Computed values

Crystal & System & Method & Remark & Isotropic ³¹P hyperfine coupling a [MHz] & Axial ³¹P hyperfine coupling b (A∥ = a + 2b) [MHz] \\
\hline
GaP & interstitial phosphorus, charge 0, spin 1/2, about Cs symmetry, nucleus: P with 1 P at 2.10 Å and 3 Ga at 2.31 to 2.41 Å, 2.1 Å from the atom with the most spin & DD-PBE0 on HSE06 geometries & the isotropic part lacks core polarization & 2.33 & 52.2 \\
InP & interstitial phosphorus, charge +2, spin 1/2, about C3v symmetry, nucleus: P with 4 In at 2.50 to 2.57 Å, 4.93 Å from the atom with the most spin, mean of 3 alike & r²SCAN on HSE06 geometries & this charge is never the stable one; the isotropic part lacks core polarization & 22.5 & 3.70 \\